Calculated properties

HfO2 (Pca21), C on O's site next to F on O's site, charge 0, spin 1/2, on the O site with 3 Hf at a mean 2.10 Å and the O site with 4 Hf at a mean 2.18 Å, about C1 symmetry, nucleus: O with 4 Hf at 2.14 to 2.25 Å, 2.53 Å from the atom with the most spin / PBEsol on HSE06 geometries (remark: this charge is never the stable one; the electron may be partly the host's own) / a$_{iso}$(¹⁷O) -23.9 MHz / electron–nuclear dipolar coupling constant T for ¹⁷O (A∥ = A$_{iso}$ + 2T) -10.8 MHz / spin-up minus spin-down electron count in the atom's Voronoi cell 0.073 electrons
alpha-alumina (No. 167), $\mathrm{Y_{Al}}$–$\mathrm{O_{i}}$ pair, charge -1, spin 1/2, about C1 symmetry, nucleus: O with 3 Al at 1.79 to 1.90 Å and 1 Y at 2.11 Å, 3.86 Å from the atom with the most spin / PBEsol on HSE06 geometries (remark: this charge is never the stable one) / a$_{iso}$(¹⁷O) -10.2 MHz / electron–nuclear dipolar coupling constant T for ¹⁷O (A∥ = A$_{iso}$ + 2T) -7.27 MHz / nuclear quadrupole coupling constant of ¹⁷O 2.99 MHz / spin-up minus spin-down electron count in the atom's Voronoi cell 0.040 electrons